Simulation summary

Task: estimate the HSE06 result for Ca2TiO4(001) surface (Fddd) (outermost layer 2 O, subsurface Ca2Ti, from the bulk band edges).
Answer: electron affinity 2.32 eV

Q: What does r2SCAN give for N on O's site next to Zr on La's site in hexagonal La2O3 (P-3m1)?
A: The metastable transition level above valence band (+4/+3) is 0.81 eV, the metastable transition level above valence band (+3/+2) is 1.33 eV, the metastable transition level above valence band (+2/+1) is 1.27 eV, the metastable transition level above valence band (+1/0) is 1.23 eV, the metastable transition level above valence band (0/-1) is 4.14 eV and the metastable transition level above valence band (-1/-2) is 4.19 eV.

Task: estimate the r2SCAN result for Eu2Os3B5(001) surface (C2) (outermost layer a half layer of Eu, subsurface B).
Answer: work function 3.22 eV

Task: estimate the r2SCAN+U result for AgNiF3(001) surface (Cmcm) (outermost layer F, subsurface Ni, from the bulk band edges).
Answer: electron affinity 4.53 eV

Task: estimate the HSE06 result for the Cd-C pair (Cd_{Ga}–C_{N}) in wurtzite GaN (P63mc) (remark: C_N–Cd_Ga(+4) may not be converged).
Answer: net spin moment (charge +4) 0 μB

Q: What does HSE06 give for CdZnSi2As4(001) surface (I-4) (outermost layer a half layer of As, subsurface CdSi, from the bulk band edges)?
A: The electron affinity is 3.89 eV.

Q: What does HSE06 give for CaFe3O5(001) surface (Cmcm) (outermost layer O, subsurface Fe, from the bulk band edges)?
A: The electron affinity is 3.70 eV.

Task: estimate the r2SCAN+rVV10 with HSE06 band edges result for the H interstitial (H_{i}) in Cd4TeSe2S (I-42m) (in the growth limit that most favours this defect).
Answer: formation energy with Fermi level in mid gap 1.33 eV

Task: estimate the r2SCAN with HSE06 band edges result for Al on Zn's site in SrZnSn(PO4)2 (P-1).
Answer: zero phonon line (hole capture at charge 0) 2.95 eV, relaxation energy (hole capture at charge 0) 1.52 eV, mean phonon energy (hole capture at charge 0) 44 meV, lower bound on the Huang Rhys factor (hole capture at charge 0) 35.0, classical barrier to nonradiative capture (hole capture at charge 0) 0.34 eV and emission peak if radiative (hole capture at charge 0) 1.43 eV

Task: estimate the HSE06 result for Zn on Ga's site next to a vacancy of O in InGaZnO4 (P2/m) (an ordered alloy) (remark: shallow levels aren't counted).
Answer: highest stable charge 1 e and lowest stable charge -1 e

Q: What does r2SCAN with HSE06 band edges give for a Ge atom occupying a Sb lattice site (Ge_{Sb}) in Ti2FePtSb2 (I-42d) (in the growth limit that most favours this defect)?
A: The formation energy with Fermi level in mid gap is 0.24 eV.

Q: What does HSE06 give for the (001) surface of Cs3AsSe4 (Pnma) (ending in Cs over Se, 2 Se, As and 2 Cs, from the bulk band edges)?
A: The ionization energy is 5.69 eV.

Q: What does r2SCAN+rVV10 with HSE06 band edges give for Dy on Rb's site in rock-salt RbH (Fm-3m) (remark: further charges may be stable)?
A: The zero phonon line (hole capture at charge +1) is 2.67 eV, the relaxation energy (hole capture at charge +1) is 0.48 eV, the mean phonon energy (hole capture at charge +1) is 101 meV, the classical barrier to nonradiative capture (hole capture at charge +1) is 2.49 eV, the emission peak if radiative (hole capture at charge +1) is 2.19 eV and the emission width at 300 K (hole capture at charge +1) is 0.53 eV.

Task: estimate the r2SCAN result for HfRhCu2(101) surface (I4/mmm) (outermost layer Hf, subsurface Cu and, on the other side, outermost layer Cu, subsurface Rh).
Answer: mean surface energy 2.41 J/m² and mean tensile surface stress averaged over directions 2.1 N/m

Task: estimate the r2SCAN result for delafossite SmCuO2(01-12) surface (outermost layer O, subsurface SmCu, from the bulk band edges) (remark: 4f levels left out).
Answer: ionization energy 4.74 eV

Q: What does r2SCAN+rVV10 give for the (111) surface of AmSb (Fm-3m) (ending in half a plane of Am over Sb)?
A: The tensile surface stress averaged over directions is -0.1 N/m.

Q: What does r2SCAN give for the (111) surface of Co2HfGa (Fm-3m) (ending in Hf over Co and, on the other side, ending in Co over Ga)?
A: The mean surface energy is 2.49 J/m² and the mean tensile surface stress averaged over directions is 3.2 N/m.

Q: What does HSE06 give for the Li-Be pair (Li_{Ga}–Be_{Ga}) in beta-Ga2O3 (remark: the host may rearrange around Be_Ga–Li_Ga(+2))?
A: The binding energy (positive if they attract) (Be_Ga(+1) + Li_Ga(+1) → Be_Ga–Li_Ga(+2)) is 0.58 eV.

Q: What does HSE06 give for the F-B pair (F_{i}–B_{Si}) in alpha-quartz SiO2 (P3221) (remark: B_Si–F_i can rearrange into a lower defect; F_i can rearrange into a lower defect)?
A: The binding energy (positive if they attract) (Fermi level at mid-gap) is -1.20 eV.

Task: estimate the r2SCAN result for Sc2WMn3(20-1) surface (C2/m) (outermost layer 3 Mn, subsurface Sc).
Answer: work function 4.20 eV

Q: What does r2SCAN give for the Be-As pair (Be_{Ga}–As_{Ga}) in zincblende GaAs?
A: The binding energy (positive if they attract) (As_Ga(+2) + Be_Ga(-1) → As_Ga–Be_Ga(+1)) is 0.55 eV, the binding energy (positive if they attract) (As_Ga(+1) + Be_Ga(-1) → As_Ga–Be_Ga(0)) is 0.31 eV and the binding energy (positive if they attract) (As_Ga(0) + Be_Ga(-1) → As_Ga–Be_Ga(-1)) is 0.07 eV.

Task: estimate the DD-RSH-CAM result for a Se atom occupying a P lattice site (Se_{P}) in SrCa4P8 (C2/m) (crystallographic position 8j, x/a = 0.22, y/b = 0.35, z/c = 0.73).
Answer: transition level above valence band (+1/0) 1.41 eV, transition level below conduction band (+1/0) 0.57 eV, transition level above valence band (0/-1) 1.49 eV and transition level below conduction band (0/-1) 0.49 eV

Q: What does r2SCAN+rVV10 with HSE06 band edges give for a La vacancy defect (Vac_{La}) in KLaS2 (R-3m) (remark: further charges may be stable)?
A: The transition level above valence band (+3/+1) is 0.69 eV, the transition level below conduction band (+3/+1) is 2.80 eV, the transition level above valence band (+1/-2) is 1.38 eV, the transition level below conduction band (+1/-2) is 2.11 eV, the transition level above valence band (-2/-3) is 1.72 eV and the transition level below conduction band (-2/-3) is 1.77 eV.

Q: What does r2SCAN give for the F-Ba pair (F_{i}–Ba_{Hf}) in monoclinic HfO2 (P21/c) (remark: Ba_Hf–F_i can rearrange into a lower defect; the host may rearrange around Ba_Hf(0); the host may rearrange around F_i(0); F_i can rearrange into a lower defect)?
A: The binding energy (positive if they attract) (Ba_Hf(0) + F_i(0) → Ba_Hf–F_i(0)) is 1.51 eV.